crystal; system; method; remark; result
interstitial Zn near a-SiO2 on a-InGaZnO4, model 2; 0.7 Å deep in the amorphous SiO2 measured from interface #1, number of O bonds 4 for charge +2 e and 4 for charge 0 e; HISS; "one site in one model; includes a wider rearrangement of the stack; the same calculation in HSE06 missed its lab check"; (+2/0) charge transition level above the VBM of amorphous InGaZnO4 3.32 eV
O-site N with added H close to the a-Al2O3/a-InGaZnO4 interface; 6.6 Å into the a-InGaZnO4 from interface 2; HSE06; "one site in one model; one charge is only metastable; the glass itself may hold the carrier; the passivant doesn't stay bonded at the defect; includes a wider rearrangement of the stack; an unsure charge correction; its depth differs with its charge; this method missed its lab check"; (+6/+5) charge transition level above the VBM of amorphous InGaZnO4 3.46 eV
an O vacancy with added Cl near the interface of amorphous HfO2 on amorphous InGaZnO4; 5.7 Å into the amorphous HfO2 from interface 1; HISS; "one site in one model; the passivant doesn't stay bonded at the defect; includes a wider rearrangement of the stack; its depth differs with its charge; the same calculation in HSE06 missed its lab check"; (+3/+1) charge transition level above the VBM of amorphous InGaZnO4 2.12 eV